Q: What does DFT-r2SCAN give for Ti4CoCu8Al3 (P4/mmm) (at 8 GPa)?
A: The volume change is -4.955 %.